Formula	Symmetry	Case	Method	Result	observed
NiO	Cmcm, orthorhombic	-	LDA	maximum spin magnetic moment on a single atom 1.182 μ_B	NiO (Fm-3m): ordered moment = 1.93 μB (for Ni)
BaSr2NiO4	C2/c, monoclinic	at 7.5 gigapascals	r²SCAN	lowest q = 0 optical phonon frequency ν_opt (minus sign if imaginary) -194.8 cm-1	-
NaYRuH6	F-43m	-	r²SCAN	average volume per atom 9.5 A^3/atom	-
V6SnSb	Pm-3, cubic	-	PBEsol	heat of formation -0.19 eV per atom	-
TaFeCoSi	F-43m, cubic	-	HSE06	average volume per atom 12.4 A^3/atom	-
CoAsTe	Pmn21	-	r²SCAN	cell length a 3.726 angstrom; lattice constant b 4.959 angstrom; cell length c 5.984 angstrom; ρ 7.854 g/cm^3; average distance from each atom to its closest neighbor 2.423 angstrom	-
Rb2CdO2	I4/mmm, tetragonal	-	PBEsol+D3	average volume per atom 22.7 A^3/atom	-
HfZrCN	Pmm2, orthorhombic	-	LDA	heat of formation -1.48 eV per atom	-